DFT results

According to r2SCAN+rVV10, Sn$_3$O$_2$F$_2$ [Cmc2$_1$, orthorhombic] has a net magnetic moment μ of 0.00 Bohr magnetons per atom.

At the HSE06 level, Ta$_4$Tl$_2$O$_{11}$ [R$\bar{3}$c, rhombohedral] shows a net magnetic moment μ of 0.00 Bohr magnetons per atom.

At the r2SCAN level, ZrHfZnN$_3$ [R3m, rhombohedral] shows a net magnetic moment μ of 0.00 Bohr magnetons per atom.

According to r2SCAN+rVV10, TaAgS$_3$ [Cmcm, orthorhombic] has a net magnetic moment μ of 0.00 Bohr magnetons per atom.

According to r2SCAN+D4, Bi$_{17}$Se$_4$ [R$\bar{3}$m, rhombohedral] has a net magnetic moment μ of 0.00 Bohr magnetons per atom.

At the r2SCAN level, SrB4O7 [P21212] shows a net magnetic moment μ of 0.00 Bohr magnetons per atom.

At the r2SCAN+rVV10 level, Ni$_9$As$_8$ [Fm$\bar{3}$m, cubic] shows a net magnetic moment μ of 0.00 Bohr magnetons per atom.

At the r2SCAN+U+rVV10 level, Ni$_2$Ca$_3$O$_6$ [R$\bar{3}$c, rhombohedral] (remark: the magnetic order is undecided) shows a net magnetic moment μ of 0.18 Bohr magnetons per atom.

According to r2SCAN, Al$_3$HgLiSi$_3$O$_{12}$ [P$\bar{3}$, trigonal] has a net magnetic moment μ of 0.00 Bohr magnetons per atom.

At the r2SCAN level, W$_7$CeCa$_{23}$PoO$_{48}$ [P$\bar{1}$, triclinic] shows a net magnetic moment μ of 0.00 Bohr magnetons per atom.

According to r2SCAN+rVV10, germanium diselenide (GeSe$_2$) [I2$_1$2$_1$2$_1$, orthorhombic] has a net magnetic moment μ of 0.00 Bohr magnetons per atom.

According to r2SCAN, PtNiCo$_4$ [C2, monoclinic] has a net magnetic moment μ of 1.40 Bohr magnetons per atom.

According to r2SCAN+rVV10, PtSbTe [P2$_1$3, cubic] has a net magnetic moment μ of 0.00 Bohr magnetons per atom.

According to r2SCAN+U, Co$_5$O$_{10}$H$_4$ [Pnma, orthorhombic] has a net magnetic moment μ of 0.00 Bohr magnetons per atom.

At the r2SCAN level, In$_2$NiLu [Cmcm, orthorhombic] shows a net magnetic moment μ of 0.00 Bohr magnetons per atom.

At the HSE06+D3 level, Cd$_4$OHICl$_2$F$_4$ [R$\bar{3}$m, rhombohedral] shows a net magnetic moment μ of 0.00 Bohr magnetons per atom.

At the r2SCAN level, TiHfMg$_2$O$_6$ [R3, rhombohedral] shows a net magnetic moment μ of 0.00 Bohr magnetons per atom.

According to r2SCAN, RhNdO$_3$ [Cmcm, orthorhombic] (remark: 4f moments left out) has a net magnetic moment μ of 0.00 Bohr magnetons per atom.

At the r2SCAN+rVV10 level, Ga$_3$MgOS$_4$Cl [P$\bar{3}$m1, trigonal] shows a net magnetic moment μ of 0.00 Bohr magnetons per atom.

According to r2SCAN, HgLi$_4$Ge$_2$O$_7$ [Cc, monoclinic] has a net magnetic moment μ of 0.00 Bohr magnetons per atom.

According to r2SCAN, CrHg$_3$O$_5$ [P3, trigonal] has a net magnetic moment μ of 0.00 Bohr magnetons per atom.

At the r2SCAN+U+rVV10 level, Ni$_2$Mg$_5$CaO$_8$ [I4/mmm, tetragonal] shows a net magnetic moment μ of 0.00 Bohr magnetons per atom.

At the r2SCAN level, CoNi$_3$O$_6$ [Ia$\bar{3}$, cubic] shows a net magnetic moment μ of 0.30 Bohr magnetons per atom.

At the r2SCAN level, Pt$_7$RuNi$_8$ [P4/mmm, tetragonal] shows a net magnetic moment μ of 0.72 Bohr magnetons per atom.

At the r2SCAN+rVV10 level, silver niobate (AgNbO$_3$) [R$\bar{3}$, rhombohedral] shows a net magnetic moment μ of 0.00 Bohr magnetons per atom.

At the r2SCAN level, GaCo$_2$Fe$_4$Sb$_2$ [Cmcm, orthorhombic] shows a net magnetic moment μ of 1.64 Bohr magnetons per atom.

At the r2SCAN level, Sn$_2$ZnMgAs$_4$ [I$\bar{4}$, tetragonal] shows a net magnetic moment μ of 0.00 Bohr magnetons per atom.

At the r2SCAN level, TiSc$_2$O$_5$ [C2/c, monoclinic] shows a net magnetic moment μ of 0.00 Bohr magnetons per atom.

According to r2SCAN, Ni$_{13}$Tc$_3$Zr$_6$Si$_7$ [R3m, rhombohedral] has a net magnetic moment μ of 0.00 Bohr magnetons per atom.

According to r2SCAN+rVV10, Mo$_3$Hg$_2$I$_7$Cl [P$\bar{1}$, triclinic] has a net magnetic moment μ of 0.00 Bohr magnetons per atom.

According to r2SCAN, Na2Al2O(BO3)2 [P-31c] has a net magnetic moment μ of 0.00 Bohr magnetons per atom.

At the r2SCAN+rVV10 level, SnAg$_2$Cl$_4$ [Fmm2, orthorhombic] shows a net magnetic moment μ of 0.00 Bohr magnetons per atom.